Au2PtO5 in P2/m
functional: DFT (r2SCAN)
ρ_calc: 10.52 g/cm^3
formation energy ΔE_cp relative to the most competing phases: 240 meV per atom
energy of cohesion: 3.42 eV/atom
DOS(E_F): 0.25 per eV per atom

CuMoSi2 in C2/c
functional: DFT (r2SCAN)
ρ_calc: 6.89 g/cm^3
formation energy ΔE_cp relative to the most competing phases: 53 meV per atom
energy of cohesion: 5.02 eV/atom
DOS(E_F): 0.18 per eV per atom

LaMn2Ni3 in Cmmm
functional: DFT (r2SCAN)
ρ_calc: 7.50 g/cm^3
formation energy ΔE_cp relative to the most competing phases: 67 meV per atom
energy of cohesion: 4.27 eV/atom
DOS(E_F): 0.60 per eV per atom

NiCoMnSi in F-43m
functional: DFT (r2SCAN)
ρ_calc: 7.30 g/cm^3
energy of cohesion: 4.78 eV/atom
DOS(E_F): 0.339 per eV per atom

TiFeAl in Pnma
functional: DFT (r2SCAN)
ρ_calc: 4.96 g/cm^3
formation energy ΔE_cp relative to the most competing phases: 145 meV per atom
energy of cohesion: 4.53 eV/atom
DOS(E_F): 0.58 per eV per atom

La2FeVO6 in P-1
functional: r2SCAN+U
ρ_calc: 6.54 g/cm^3
formation energy ΔE_cp relative to the most competing phases: 24 meV per atom

SbS2 in C2/m
functional: r2SCAN+rVV10
ρ_calc: 4.30 g/cm^3
formation energy ΔE_cp relative to the most competing phases: 7 meV per atom
energy of cohesion: 3.24 eV/atom

NbO2F in I-4
functional: DFT (r2SCAN)
ρ_calc: 4.00 g/cm^3
energy of cohesion: 6.31 eV/atom
measured: NbO2F (cubic, Pm-3m): density = 4 g/cm³ (298 K)

Al10MgO16 in R3m
functional: DFT (r2SCAN)
ρ_calc: 3.64 g/cm^3
formation energy ΔE_cp relative to the most competing phases: 30 meV per atom
energy of cohesion: 6.34 eV/atom

Mn2NaNS in P4mm
functional: DFT (r2SCAN)
ρ_calc: 3.50 g/cm^3
formation energy ΔE_cp relative to the most competing phases: 150 meV per atom
energy of cohesion: 3.83 eV/atom

Co2ZnSi in P-6m2
functional: DFT (r2SCAN)
ρ_calc: 7.64 g/cm^3
formation energy ΔE_cp relative to the most competing phases: 160 meV per atom
energy of cohesion: 4.01 eV/atom
DOS(E_F): 0.48 per eV per atom

YIn3O3 in I4132
functional: DFT (r2SCAN)
ρ_calc: 6.26 g/cm^3
formation energy ΔE_cp relative to the most competing phases: 328 meV per atom
energy of cohesion: 4.55 eV/atom
DOS(E_F): 0.01 per eV per atom

Al2Mn5Si3 in P4/mmm
functional: DFT (r2SCAN)
ρ_calc: 5.48 g/cm^3
formation energy ΔE_cp relative to the most competing phases: 106 meV per atom
energy of cohesion: 3.98 eV/atom
DOS(E_F): 0.38 per eV per atom

Co2SrGeO6 in P-1, no spin
functional: r2SCAN+U
ρ_calc: 5.05 g/cm^3

Cu5SeS4 in C2/m
functional: r2SCAN+rVV10
ρ_calc: 5.08 g/cm^3
formation energy ΔE_cp relative to the most competing phases: 5 meV per atom
energy of cohesion: 3.83 eV/atom
DOS(E_F): 0.54 per eV per atom

PaCaLi2F8 in I-4
functional: r2SCAN+rVV10
ρ_calc: 4.88 g/cm^3
formation energy ΔE_cp relative to the most competing phases: -7 meV per atom
energy of cohesion: 5.50 eV/atom

LaYHfSe5 in Pmc21
functional: r2SCAN+rVV10
ρ_calc: 6.76 g/cm^3
formation energy ΔE_cp relative to the most competing phases: 51 meV per atom
energy of cohesion: 5.56 eV/atom

Sn4CrTi2 in P21/m, no spin
functional: DFT (r2SCAN)
ρ_calc: 7.38 g/cm^3
energy of cohesion: 3.72 eV/atom
DOS(E_F): 0.612 per eV per atom

YCo in P63/mmc
functional: DFT (r2SCAN)
ρ_calc: 5.87 g/cm^3
formation energy ΔE_cp relative to the most competing phases: 18 meV per atom
energy of cohesion: 4.52 eV/atom
DOS(E_F): 0.53 per eV per atom

CsCeBO6C in Cc
functional: r2SCAN+rVV10
ρ_calc: 4.53 g/cm^3
formation energy ΔE_cp relative to the most competing phases: 35 meV per atom
energy of cohesion: 6.18 eV/atom

Zn3Ag2SiAs4 in Pmma
functional: r2SCAN+rVV10
ρ_calc: 6.12 g/cm^3
formation energy ΔE_cp relative to the most competing phases: 61 meV per atom
energy of cohesion: 2.97 eV/atom
DOS(E_F): 0.15 per eV per atom

Fe5Si2S in P4/nmm
functional: DFT (r2SCAN)
ρ_calc: 5.94 g/cm^3
formation energy ΔE_cp relative to the most competing phases: 65 meV per atom
energy of cohesion: 4.70 eV/atom
DOS(E_F): 0.37 per eV per atom

Sc3GaO4 in P-1
functional: DFT (r2SCAN)
ρ_calc: 4.35 g/cm^3
formation energy ΔE_cp relative to the most competing phases: 91 meV per atom
energy of cohesion: 6.50 eV/atom
DOS(E_F): 0.06 per eV per atom

AuIrHf2Ge2 in P21/m
functional: DFT (r2SCAN)
ρ_calc: 14.42 g/cm^3
formation energy ΔE_cp relative to the most competing phases: 9 meV per atom
energy of cohesion: 5.88 eV/atom
DOS(E_F): 0.13 per eV per atom

AlPO4 in Fddd
functional: DFT (r2SCAN)
ρ_calc: 1.62 g/cm^3
formation energy ΔE_cp relative to the most competing phases: 22 meV per atom
energy of cohesion: 5.90 eV/atom
measured: AlPO4 (berlinite (trigonal), P3121): density = 2.62 g/cm³ (from lattice parameters)

GaFeNiZnO5 in Pm
functional: r2SCAN+U
ρ_calc: 5.71 g/cm^3
formation energy ΔE_cp relative to the most competing phases: 90 meV per atom

Hf3ScN4 in Pm-3m
functional: DFT (r2SCAN)
ρ_calc: 11.49 g/cm^3
formation energy ΔE_cp relative to the most competing phases: 7 meV per atom
energy of cohesion: 7.29 eV/atom
DOS(E_F): 0.26 per eV per atom

BiSn2Al in R-3m
functional: r2SCAN+rVV10
ρ_calc: 6.04 g/cm^3
formation energy ΔE_cp relative to the most competing phases: 187 meV per atom
energy of cohesion: 3.12 eV/atom
DOS(E_F): 0.54 per eV per atom

Ag4Se in P-3m1
functional: r2SCAN+rVV10
ρ_calc: 9.35 g/cm^3
formation energy ΔE_cp relative to the most competing phases: 173 meV per atom
energy of cohesion: 2.98 eV/atom
DOS(E_F): 0.28 per eV per atom

Au3V2P3 in C2/m
functional: r2SCAN+rVV10
ρ_calc: 10.80 g/cm^3
formation energy ΔE_cp relative to the most competing phases: 81 meV per atom
energy of cohesion: 4.41 eV/atom
DOS(E_F): 0.26 per eV per atom

Pd3C2 in C2/m
functional: DFT (r2SCAN)
ρ_calc: 8.93 g/cm^3
formation energy ΔE_cp relative to the most competing phases: 73 meV per atom
energy of cohesion: 5.43 eV/atom
DOS(E_F): 0.23 per eV per atom

ZnSc2S4 in P4/mmm
functional: DFT (r2SCAN)
ρ_calc: 3.47 g/cm^3
formation energy ΔE_cp relative to the most competing phases: 305 meV per atom
energy of cohesion: 4.59 eV/atom